Computed values

When SiH$_3$ on the Si-terminated (111) surface of CoSi$_2$ precovered with 9.0 Cl/nm² (1.12 nm² surface supercell) is calculated with RPBE//rev-vdW-DF2 (remark: the same calculation in rev-vdW-DF2 missed its lab check on clean surfaces; the layer rearranges into a higher form than its reference, and a lower one may exist; may include a further rebuilding of the surface), the formation energy (against SiH4(g) and H2(g)) is 1.84 eV and the change in adsorption energy from the clean surface (positive if weaker) is 2.30 eV.
We ran rev-vdW-DF2 on COOH on the TMM-covered Ru(0001) surface (2.9 TMM nm⁻²) (1.02 nm² cell, tmm: trimethylenemethane) (remark: this method missed its lab check on clean surfaces) and found that its formation energy (against H2O(g), CH4(g) and H2(g)) is 1.40 eV and its change in adsorption energy from the clean surface (positive if weaker) is 0.39 eV.
We ran r2SCAN+rVV10//rev-vdW-DF2 on Al(CH3CH(CH2)CH3)(iPr-amd) adsorbed on Al-terminated NiAl(100) (iPr-amd: N,N'-diisopropylacetamidinate) (remark: the same calculation in rev-vdW-DF2 missed its lab check) and found that its formation energy (against Al(s), CH4(g), NH3(g) and H2(g)) is 6.69 eV.
We ran DFT-r2SCAN on near-interfacial oxygen vacancy in the HfO$_2$/Ge(001) system (0.4 Å into the amorphous HfO2 from interface 1, the upper (001) face of Ge against HfO2, at a site bonded to 2 Ge + 1 Hf, Fermi level at the VBM of Ge, against O2 molecules) (remark: one site in one model; includes a wider rearrangement of the stack; the carrier is trapped on other atoms nearby; not checked against measurements) and found that its formation energy (charge +1) is 3.67 eV.
We ran DFT-HSE06 on one H atom captured in an O vacancy in a-InAlZnO_x (In:Al:Zn = 3:1:2) (mean over sites, E$_F$ = E$_{CBM}$, vs. ½O$_2$ and ½H$_2$) (remark: a learned potential made the glass; not checked against measurements) and found that its formation energy (charge +1) is 3.19 eV.
We ran rev-vdW-DF2 on OH on Al/Rh-terminated RhAl(110) with 3.0 preadsorbed AlCl per nm² (1.01 nm² surface supercell) (remark: this method missed its lab check on clean surfaces; the search may have missed a lower arrangement of the layer) and found that its formation energy (against H2O(g) and H2(g)) is -0.64 eV and its change in adsorption energy from the clean surface (positive if weaker) is 0.04 eV.
When gallium vacancy near the heterointerface of pseudomorphic Al$_{0.5}$Ga$_{0.5}$N grown on GaN(0001) (1.6 Å into the Al0.5Ga0.5N from interface 1, the Ga face, (0001), of GaN against Al0.5Ga0.5N, at a site bonded to 4 N, Fermi level at the VBM of GaN, against α-Ga) is calculated with DFT-HSE06 (remark: one site in one model; a broken-symmetry spin state; a hybrid's energy for a metal is a doubtful reference; not checked against measurements), the formation energy (charge +1) is 7.14 eV.
We ran r2SCAN+rVV10//rev-vdW-DF2 on HfH(NH2)CpCl2 adsorbed on Hf/N-terminated HfN(100) (remark: the same calculation in rev-vdW-DF2 missed its lab check) and found that its formation energy (against Hf(s), CH4(g), HCl(g), NH3(g) and H2(g)) is -3.31 eV.
When O interstitial near the amorphous HfO$_2$/amorphous In$_3$GaZn$_2$O$_8$ interface (0.5 Å into the amorphous In3GaZn2O8 from interface 2, bonded to 1 Hf + 1 O + 2 Zn at charge 0, bonded to 2 Hf + 1 Zn at charge -2, Fermi level at the VBM of amorphous In3GaZn2O8, against O2 molecules) is calculated with DFT-r2SCAN (remark: one site in one model; includes a wider rearrangement of the stack; the defect moves or rebonds away from this site; not checked against measurements), the formation energy (charge -1) is 2.53 eV and the formation energy (charge -2) is 2.11 eV.
When Cu(dmap) adsorbed on Al/Cu-terminated θ-CuAl2(101) (dmap: 1-dimethylamino-2-propoxide) is calculated with optB88-vdW//rev-vdW-DF2 (remark: the same calculation in rev-vdW-DF2 missed its lab check), the formation energy (against Cu(s), CH4(g), H2O(g), NH3(g) and H2(g)) is 2.39 eV.
When a near-interface O vacancy at SiO$_2$ on fully relaxed Si$_{0.25}$Ge$_{0.75}$(001) (2.9 Å inside amorphous SiO$_2$ from interface 2, site coordinated by 2 Si, Fermi level at the valence band maximum of Si$_{0.25}$Ge$_{0.75}$, relative to O$_2$ molecules) is calculated with HISS (remark: one site in one model; not checked against measurements), the formation energy (charge +2) is 8.71 eV, the formation energy (charge +1) is 8.50 eV and the formation energy (charge 0) is 5.42 eV.
When an O vacancy near the interface of Al2O3 on Si(001) (1.0 Å into the amorphous Al2O3 from interface 2, the lower (001) face of Si against Al2O3, at a site bonded to 2 Al + 1 Si, Fermi level at the VBM of Si, against O2 molecules) is calculated with DFT-r2SCAN (remark: one site in one model; not checked against measurements), the formation energy (charge +1) is 5.57 eV.
We ran RPBE//rev-vdW-DF2 on CN adsorbed on Ir(211) already carrying 3.7 CHC adsorbates per square nanometre (1.09 nm² surface supercell) (remark: the same calculation in rev-vdW-DF2 missed its lab check on clean surfaces; the search may have missed a lower arrangement of the layer) and found that its formation energy (against CH4(g), NH3(g) and H2(g)) is 2.54 eV and its change in adsorption energy from the clean surface (positive if weaker) is 0.22 eV.
When NH on the Al-precovered (14.3 atoms nm⁻²), Al/Co-terminated CoAl(110) surface (0.91 nm² surface supercell) is calculated with RPBE//rev-vdW-DF2 (remark: the same calculation in rev-vdW-DF2 missed its lab check on clean surfaces), the formation energy (against NH3(g) and H2(g)) is -0.81 eV and the change in adsorption energy from the clean surface (positive if weaker) is -0.84 eV.
We ran r2SCAN+rVV10//rev-vdW-DF2 on cyclo[CH2CH2CH2CH2CH] adsorbed on Pt(111) (remark: the same calculation in rev-vdW-DF2 missed its lab check) and found that its formation energy (against CH4(g) and H2(g)) is 3.37 eV.
We ran rev-vdW-DF2 on CH$_2$C(C)CH$_2$ adsorbed on the (10$\bar{1}$1) facet of Ni$_2$Al$_3$ with Al as the terminating layer (remark: this method missed its lab check) and found that its formation energy (against CH4(g) and H2(g)) is 3.39 eV.
When W replacing Hf near the interface of amorphous HfO$_2$ on a single WS$_2$ layer (5.7 Å into the amorphous HfO2 from interface 1, at a site bonded to 6 O, Fermi level at the VBM of monolayer WS2, against bcc W and hcp Hf) is calculated with HSE06+D3(BJ) (remark: one site in one model; a hybrid's energy for a metal is a doubtful reference; not checked against measurements), the formation energy (charge +2) is 2.22 eV, the formation energy (charge +1) is 3.84 eV and the formation energy (charge 0) is 6.15 eV.
We ran rev-vdW-DF2 on EtCp adsorbed on Ni/Si-terminated NiSi(111) precovered with 1.9 (EtCp) per nm² (1.54 nm² cell) (remark: this method missed its lab check on clean surfaces) and found that its formation energy (against CH4(g) and H2(g)) is 5.34 eV.
We ran r2SCAN+rVV10//rev-vdW-DF2 on C2H5 adsorbed on Mo(110) precovered with 2.3 (EtCp) per nm² (1.75 nm² cell) (remark: the same calculation in rev-vdW-DF2 missed its lab check on clean surfaces) and found that its formation energy (against CH4(g) and H2(g)) is 0.92 eV.
When atomic O on C-precovered Rh(211) (7.5 C/nm²) (1.07 nm² surface supercell) is calculated with RPBE//rev-vdW-DF2 (remark: the same calculation in rev-vdW-DF2 missed its lab check on clean surfaces; the surface itself rearranges; the search may have missed a lower arrangement of the layer; may include a further rebuilding of the surface), the formation energy (against H2O(g) and H2(g)) is 0.82 eV and the change in adsorption energy from the clean surface (positive if weaker) is 0.45 eV.
We ran DFT-HSE06 on Si on Hf's site near the interface of monoclinic HfO2(001) on amorphous SiO2 (5.8 Å into the monoclinic HfO2 from interface 1, at a site bonded to 7 O, Fermi level at the VBM of monoclinic HfO2, against Si and hcp Hf) (remark: one site in one model; its depth differs with its charge; a hybrid's energy for a metal is a doubtful reference; not checked against measurements) and found that its formation energy (charge +1) is 3.74 eV.
We ran HISS on Zn interstitial near the amorphous Al$_2$O$_3$/amorphous InGa$_3$Zn$_2$O$_8$ interface (4.7 Å into the amorphous InGa3Zn2O8 from interface 2, bonded to 5 O at charge +2, Fermi level at the VBM of amorphous InGa3Zn2O8, against hcp Zn) (remark: one site in one model; includes a wider rearrangement of the stack; the defect moves or rebonds away from this site; not converged with the cell's size; a hybrid's energy for a metal is a doubtful reference; not checked against measurements) and found that its formation energy (charge +2) is -6.96 eV.
When near-interfacial oxygen vacancy in the HfSiO$_4$/Si(001) system (5.6 Å into the amorphous HfSiO4 from interface 1, the upper (001) face of Si against HfSiO4, at a site bonded to 1 Hf + 1 Si, Fermi level at the VBM of Si, against O2 molecules) is calculated with DFT-HSE06 (remark: one site in one model; not converged with the cell's size; a lower structure may be missing; not checked against measurements), the formation energy (charge +2) is 5.90 eV.
We ran DFT-r2SCAN on O$_2$ as a molecular interstitial in an amorphous oxide with cation composition Ga:Zn = 1:2 (adjacent to a void, where the 0 charge state is a spin-triplet O$_2$ molecule with one O coordinated to no cation and the other to Zn at 2.49 Å, Fermi energy at the conduction band edge, with respect to gaseous O$_2$) (remark: a learned potential made the glass; not checked against measurements, and a related check on crystals missed; without dispersion; one site in one model) and found that its formation energy (charge 0) is 0.12 eV, its formation energy (charge -1) is -0.36 eV and its formation energy (charge -2) is -0.75 eV.